ε-InSe, point defect Sc_Se (site 2 of 2), 1 of 16 replaced / LDA (remark: doubtful) / net magnetic moment of the simulation cell (spin only) 0.307 Bohr magnetons / largest atomic spin magnetic moment 0.122 Bohr magnetons
cubic LiTaCoAl [F-43m, no. 216], point defect v_Ta^0, 32-site supercell / GGA-PBEsol (remark: doubtful) / net magnetic moment of the simulation cell (spin only) 1.056 Bohr magnetons / largest atomic spin magnetic moment 0.097 Bohr magnetons
orthorhombic Rb2ZnTe2 [Ibam, no. 72], point defect P_Te, 1 of 12 replaced / r2SCAN+rVV10 / net magnetic moment of the simulation cell (spin only) 1 Bohr magnetons / largest atomic spin magnetic moment 0.458 Bohr magnetons
cubic TiRuAl2 [F-43m, no. 216], point defect Ti_Ru^0, 32-site supercell / r²SCAN (remark: doubtful: the moment doesn't fit the electron count, so bands are partly filled on this k-mesh) / net magnetic moment of the simulation cell (spin only) 3.694 Bohr magnetons / largest atomic spin magnetic moment 1.314 Bohr magnetons
cubic ZnN2O6 [Pa-3, no. 205], point defect Si_N, 1 of 8 replaced / r²SCAN / net magnetic moment of the simulation cell (spin only) 1 Bohr magnetons / largest atomic spin magnetic moment 0.157 Bohr magnetons
K2CdN12 [C2/m], neutral N vacancy (site 5 of 6), 45-atom cell / r²SCAN / net magnetic moment of the simulation cell (spin only) 1 Bohr magnetons / largest atomic spin magnetic moment 0.166 Bohr magnetons
hexagonal In2AlN3 [P63mc, no. 186], point defect v_Al^0, 48-site supercell / GGA-PBEsol (remark: doubtful: the moment doesn't fit the electron count, so bands are partly filled on this k-mesh) / net magnetic moment of the simulation cell (spin only) 2.75 Bohr magnetons / largest atomic spin magnetic moment 0.507 Bohr magnetons
rhombohedral Cd5Zn3Se2Te6 [R3m, no. 160], point defect v_Cd^0 (site 1 of 5), 48-site supercell / r2SCAN+D4 (remark: doubtful) / net magnetic moment of the simulation cell (spin only) 0.195 Bohr magnetons / largest atomic spin magnetic moment 0.030 Bohr magnetons
rhombohedral CoGaB2O6 [R-3, no. 148], point defect v_O^0, 40-site supercell / GGA-PBEsol / net magnetic moment of the simulation cell (spin only) 6 Bohr magnetons / largest atomic spin magnetic moment 2.575 Bohr magnetons
monoclinic LiScAs2O7 [C2, no. 5], point defect N_O (site 1 of 4), 1 of 21 replaced / vdW-DF-C09 / net magnetic moment of the simulation cell (spin only) 1 Bohr magnetons / largest atomic spin magnetic moment 0.778 Bohr magnetons
orthorhombic Ba2Ta2O7 [Cmcm, no. 63], point defect v_Ba^0 (6-fold site), 44-site supercell / r²SCAN / net magnetic moment of the simulation cell (spin only) 2 Bohr magnetons / largest atomic spin magnetic moment 0.271 Bohr magnetons
orthorhombic CdZn3S2Se2 [Amm2, no. 38], point defect As_S (next to 2 Cd and 2 Zn), 12.5% As substitution / r²SCAN (remark: doubtful) / net magnetic moment of the simulation cell (spin only) 0.332 Bohr magnetons / largest atomic spin magnetic moment 0.076 Bohr magnetons
monoclinic AgP3O8 [C2/m, no. 12], point defect Pt_Ag, 1 of 4 replaced / GGA-PBEsol / net magnetic moment of the simulation cell (spin only) 1 Bohr magnetons
orthorhombic Cu2O3 [Fdd2, no. 43], point defect Zn_Cu, 1 of 12 replaced / r2SCAN+rVV10 / net magnetic moment of the simulation cell (spin only) 1 Bohr magnetons / largest atomic spin magnetic moment 0.536 Bohr magnetons
trigonal CdHgTe2 [P3m1, no. 156], point defect Bi_Te (site 4 of 6), 1 of 24 replaced / MS-B86bl (remark: doubtful: the moment doesn't fit the electron count, so bands are partly filled on this k-mesh) / net magnetic moment of the simulation cell (spin only) 0.673 Bohr magnetons / largest atomic spin magnetic moment 0.109 Bohr magnetons
tetragonal Rb2NaIrCl6 [I4/m, no. 87], point defect v_Cl^0 (6-fold site), 30-site supercell / PBEsol+SOC / net magnetic moment of the simulation cell (spin only) 0.941 Bohr magnetons / largest atomic spin magnetic moment 0.506 Bohr magnetons / maximum absolute local orbital moment 0.079 Bohr magnetons
rhombohedral InGaZnO4 [R3m, no. 160], point defect Fe_Ga, 1 of 7 replaced / WC / net magnetic moment of the simulation cell (spin only) 5 Bohr magnetons / largest atomic spin magnetic moment 3.991 Bohr magnetons
Na3InCl6 [R-3], Te substituting for Cl, 1 in 18 / LDA / net magnetic moment of the simulation cell (spin only) 1 Bohr magnetons / largest atomic spin magnetic moment 0.802 Bohr magnetons
trigonal CdZn7S7Se [P3m1, no. 156], point defect P_Se, 1 of 4 replaced / GGA-PBEsol (remark: doubtful: the moment doesn't fit the electron count, so bands are partly filled on this k-mesh) / net magnetic moment of the simulation cell (spin only) 0.556 Bohr magnetons / largest atomic spin magnetic moment 0.164 Bohr magnetons
trigonal CsSnSb [P3m1, no. 156], point defect Te_Sb, 1 of 9 replaced / r²SCAN (remark: doubtful) / net magnetic moment of the simulation cell (spin only) 0.495 Bohr magnetons / largest atomic spin magnetic moment 0.042 Bohr magnetons
monoclinic YSc4AlN6 [Cm, no. 8], point defect v_Sc^0 (site 4 of 4), 24-site supercell / LDA (remark: doubtful) / net magnetic moment of the simulation cell (spin only) 0.405 Bohr magnetons / largest atomic spin magnetic moment 0.208 Bohr magnetons
monoclinic FrAsSe3 [P21, no. 4], point defect Se_As^0, 30-site supercell / r²SCAN / net magnetic moment of the simulation cell (spin only) 0.998 Bohr magnetons / largest atomic spin magnetic moment 0.212 Bohr magnetons
Rb2CuVS4 [Fddd], Sn substituting for V, 1 in 4 / GGA-PBEsol / net magnetic moment of the simulation cell (spin only) 0.956 Bohr magnetons / largest atomic spin magnetic moment 0.137 Bohr magnetons
MgSc2GeO6 [R3], Zr substituting for Sc (site 1 of 2), 1 in 14 / GGA-PBEsol (remark: doubtful: the moment doesn't fit the electron count, so bands are partly filled on this k-mesh) / net magnetic moment of the simulation cell (spin only) 0.750 Bohr magnetons / largest atomic spin magnetic moment 0.092 Bohr magnetons